First-principles data

crystal	symmetry	theory	square of the largest thickness-shear coupling factor k [%]	maximum e31,f [C/m²]	energy harvesting figure of merit in the optimum orientation [GPa]
Mg₃BiSb	P3m1, No. 156	r2SCAN+rVV10 and r2SCAN	0.5	0.20	0.16
Ba2MgAsP	Cmc21	r2SCAN+rVV10 and r2SCAN	6.6	0.60	2.6